Simulation summary

## CsLiHgCl4 (space group P2_1/m, No. 11)
r²SCAN+rVV10 results
formation energy relative to the convex hull: 63 meV per atom
cohesive energy: 2.82 eV/atom
mass density: 4.04 g/cm3
formation energy per atom including spin-orbit coupling: -1.617 eV/atom

## YCo4Al (space group P-6m2, No. 187)
r²SCAN results
imaginary part of the interband dielectric function at 0.5 eV: 96
imaginary part of the interband dielectric function at 0.75 eV: 66
imaginary part of the interband dielectric function at 1 eV: 51
imaginary part of the interband dielectric function at 1.25 eV: 30
imaginary part of the interband dielectric function at 1.5 eV: 27
imaginary part of the interband dielectric function at 2 eV: 18

## La(SeO3)F (space group P2_1/m, No. 11)
r²SCAN results
volume per atom: 19 Å³ per atom

## Tl3Bi3PuS8 (space group R-3m, No. 166)
r²SCAN+rVV10 results
Pu spin moment magnitude (with SOC): 3.85 μ_B

## Ni7P3 (space group R-3)
r²SCAN results
shortest Ni–P distance: 2.12 Å

## Y2BiAs (space group P6_3/mmc, No. 194)
r²SCAN+rVV10 results
small-sphere absorption in water over the 400–700 nm range: 10 μm²/μm³
small-sphere absorption in water over the 700–1350 nm range: 6.1 μm²/μm³

## MnPd4Zn (space group C2/m, No. 12)
r²SCAN results
average Bader charge of Mn: 0.90 e
average Bader charge of Pd: -0.35 e
average Bader charge of Zn: 0.49 e

## Na2Pt(BO3)2 (space group R-3, No. 148)
r²SCAN results
calculated min. direct gap (incl. SOC): 2.57 eV